HgZnSeTe (P3m1), (11-20) surface, 6.5 Å film | vdW-DF-cx | electron affinity: 4.29 eV
GaP(110) surface, 3.8 Å film | PBE | surface energy: 0.57 J/m² [experimental value: surface energy = 1.9 J/m² (zinc-blende, (110) face)]